Formula	Space group	System	Functional	Remark	Result
additional O atom in a-Pd80Si20	-	in one cell, at the most stable site, with nearby atoms Si 1.66, Pd 2.29, Pd 2.38, Pd 2.39 Å away, without zero-point energy	RPBE on rescaled r²SCAN geometries	not checked against measurements; a learned potential made the glass	solution energy per atom at the most stable site relative to triplet O2 gas -0.28 eV
a single Bi adatom on Si(111), with one H on each top Si atom	-	-	DFT (PBEsol)	the same calculation in r2SCAN+rVV10 missed its lab check on barriers; it has partly or wholly broken a bond of the surface	Ed (hopping, easiest direction) 1.044 eV
CdTe (F-43m) with Li on 6.25% of the Cd sites (9.0×10²⁰ cm⁻³)	-	periodic array of neutral dopants, at the undoped r2SCAN+rVV10 lattice, no spin-orbit coupling	DFT (r2SCAN)	not checked against measurements	penetration of the Fermi level into the valence band 0.185 eV; energy difference between the conduction band edge and the Fermi level (Ec − EF) 1.535 eV
B grain-boundary diffusion in fcc Ir along the Σ5 (210)[001] symmetric tilt boundary	-	-	DFT (r2SCAN)	this method missed its lab check	energy of substitutional B above the most favourable B configuration there 1.16 eV; ΔE(B_i) relative to the most stable B state there 0.00 eV
cubic Sc2O3	#206	Sc vacancy, on Sc bonded to 6 O at 2.12 Å on average, magnetization 0 μB per cell at charge +1 and 1 μB per cell at charge 0	hybrid DFT (HSE06)	the spin is unsure; may be a broken-symmetry spin state; such energies were too low in their lab check	vertical emission energy for recombination of a conduction band electron with the defect in charge state +1 3.52 eV; optical ionization energy (vertical) for hole detrapping from charge +1 2.19 eV
diffusion of the interstitial N along the (101)[010] symmetric tilt grain boundary in θ-CuAl2	-	-	DFT (PBEsol)	not checked against measurements; a lower structure of the clean boundary exists	point-defect segregation energy from bulk CuAl2 (negative if exothermic) -0.52 eV
α-quartz SiO2(10-10) with 7.6 vicinal silanols per nm²	-	etch step (*O)2SiF2 + HF(g) + NH3(g) → (*O)SiF3 + *OH + NH3(g) (HF breaking the Si-O back bond, with NH3 as the proton's relay; once the site has reacted with 1 HF), A_cell = 1.31 nm²	HSE06-D3(BJ)//r²SCAN+rVV10 with a ωB97M-V cluster correction	r2SCAN+rVV10 missed its lab check on barriers; a better way to the gas may need less; a lower path may exist; a proton is already shared or passed in the adsorbed state	overall energy barrier (largest increase from any state to a subsequent one, including desorption) 1.52 eV
AlH(CH3)2* → Al(CH3)2* + H* on Cl-precovered, Al-terminated RuAl(100) (5.6 Cl/nm²)	-	slab cell with a surface area of 1.07 nm²	rev-vdW-DF2	the barrier may be too high, as the path starts above the reactants' lowest state; the search may have missed a lower arrangement of the layer	r(Al···H) of the scissile bond in the transition structure 3.07 Å; rigid-slab imaginary frequency at the first-order saddle point, given as a positive number 256 cm-1; net charge on the adsorbate at the saddle point (Bader partitioning) -0.11 e; E_ZPE(TS) − E_ZPE(IS) -0.06 eV